Q: What does rev-vdW-DF2 give for CCC(CH2)CO adsorbed on Ru(10-15) (remark: this method missed its lab check)?
A: The E_form (ref. CH4(g), H2O(g), H2(g)) is 4.89 eV.

Q: What does RPBE//rev-vdW-DF2 give for HCO adspecies on the Si termination of tetragonal MoSi2(112) (remark: the same calculation in rev-vdW-DF2 missed its lab check)?
A: The E_form (ref. CH4(g), H2O(g), H2(g)) is 1.95 eV.

Q: What does rev-vdW-DF2 give for adsorbed CH3CHCH on Mo(111) (remark: this method missed its lab check)?
A: The formation energy referenced to gas-phase CH4 and H2 is 1.75 eV.

Task: estimate the HSE06 (relaxed in HSE06) result for interstitial O in amorphous InGaZnO4 of low density (5.24 g/cm³) (at a site where it rests at charge 0 as a peroxide ion, with O bonded to Zn at 2.11 Å, In at 2.21 Å, and O bonded to Ga at 1.90 Å, In at 2.25 Å, Fermi level at the conduction band minimum, against ½O2) (remark: a learned potential made the glass; not checked against measurements, and a related check on crystals missed; one site in one model).
Answer: energy of formation for charge state 0 0.89 eV and energy of formation for charge state -1 0.07 eV

Task: estimate the RPBE//rev-vdW-DF2 result for the cyclo-CCCH2CHCHCCHCH adsorption structure on Rh(111) (remark: the same calculation in rev-vdW-DF2 missed its lab check).
Answer: formation energy referenced to gas-phase CH4 and H2 10.87 eV

Task: estimate the r²SCAN result for interstitial H near the interface of pseudomorphic Si0.75Ge0.25 on Si(001) (8.3 Å into the Si0.75Ge0.25 from interface 1, bonded to 2 Si at charge +1, bonded to 1 Si at charge -1, Fermi level at the VBM of Si0.75Ge0.25, against H2 molecules) (remark: one site in one model; not checked against measurements).
Answer: formation energy for a defect charge of +1 1.29 eV, formation energy for a defect charge of 0 1.70 eV and formation energy for a defect charge of -1 1.79 eV

Task: estimate the r2SCAN+rVV10//rev-vdW-DF2 result for Si(CH3)(OC(CH3)(CHC(CH3)(O))) on Ir(111) (remark: the same calculation in rev-vdW-DF2 missed its lab check).
Answer: formation energy with CH4(g), SiH4(g), H2O(g) and H2(g) as reference species 2.00 eV

Q: What does RPBE on r2SCAN geometries give for a neutral Ta vacancy in TaN (space group P-62m) (rich limits set by the pure elements or spontaneous vacancies, ignoring other compounds) (remark: not checked against measurements)?
A: The formation energy under Ta-rich conditions is 2.15 eV and the formation energy under N-rich conditions is 0.19 eV.

Task: estimate the RPBE//rev-vdW-DF2 result for HCO on the mixed aluminum/rhodium-terminated RhAl (110) surface (remark: the same calculation in rev-vdW-DF2 missed its lab check).
Answer: E_form (ref. CH4(g), H2O(g), H2(g)) 1.94 eV

Task: estimate the rev-vdW-DF2 result for Ta(CH3)3 surface species on a TaSi2(10-12) slab with silicon termination (remark: this method missed its lab check; the surface itself rearranges).
Answer: E_f [reference phases: Ta(s), CH4(g), H2(g)] 1.55 eV

Q: What does HISS give for an N vacancy near the interface of a Si3N4 layer on the polar faces of Al0.25Ga0.75N (5.8 Å into the Al0.25Ga0.75N from interface 2, the N face, (000-1), of Al0.25Ga0.75N against Si3N4, at a site bonded to 2 Al + 2 Ga, Fermi level at the VBM of Al0.25Ga0.75N, against N2 molecules) (remark: one site in one model; not checked against measurements)?
A: The formation energy for a defect charge of +3 is -1.85 eV, the formation energy for a defect charge of +2 is -0.57 eV, the formation energy for a defect charge of +1 is 0.80 eV and the formation energy for a defect charge of 0 is 5.01 eV.

Task: estimate the HSE06 (relaxed in HSE06) result for fluorine interstitial defect in a-In-Ga-O, In/Ga = 2/1 (at a site where it rests at charge -1 as a fluoride ion, with F bonded to In at 2.09 Å, In at 2.40 Å, In at 2.41 Å, Fermi level at the conduction band minimum, against ½F2) (remark: a learned potential made the glass; not checked against measurements; one site in one model; includes a lasting rearrangement of the glass).
Answer: energy of formation for charge state -1 -3.06 eV

Task: estimate the optB88-vdW//rev-vdW-DF2 result for Ti(CH3CH(CH3)OH)(CH3CH(CH3)O)2(NH2) adsorbed on N/Ti-terminated TiN(100) (remark: the same calculation in rev-vdW-DF2 missed its lab check).
Answer: formation energy relative to Ti(s), CH4(g), H2O(g), NH3(g) and H2(g) -0.40 eV

Q: What does optB88-vdW//rev-vdW-DF2 give for CH3N(C)CH adsorbed on Co(0001) (remark: the same calculation in rev-vdW-DF2 missed its lab check)?
A: The E_form (ref. CH4(g), NH3(g), H2(g)) is 3.98 eV.

Task: estimate the r2SCAN+rVV10//rev-vdW-DF2 result for CH3C(CH)OH surface species on a RuAl(100) slab with aluminum termination (remark: the same calculation in rev-vdW-DF2 missed its lab check; some starts fell apart, so it may be short-lived).
Answer: E_form (ref. CH4(g), H2O(g), H2(g)) 2.95 eV